Simulation summary

formula & case & theory & remark & oxygen 1s ionisation energy referred to the adsorbate-free surface's vacuum level after calibration against a single measured line [eV] & O 1s BE shift from the substrate signal [eV] \\
\hline
(101) face of alpha-cristobalite SiO$_2$ carrying 4.9 hydroxyls per square nanometre as single silanols & surface O atom (bonded to Si, and to Hf of the adsorbate; 0.4 Å below the adsorbate-free surface's top heavy atom) beside the adsorbed product of the step Hf-O-H* + ZnEt2 → Hf-O-ZnEt* + C2H6 (earlier: HfCl4 binds at O-H and loses Cl as HCl, then H2O replaces the grafted group's Cl with OH, releasing HCl (three times)), coverage 0.61 per nm² & PBEsol ΔSCF on r²SCAN+rVV10 geometries & its lab check passed, but had no case like this; the product may have lower forms & 537.23 & -0.71 \\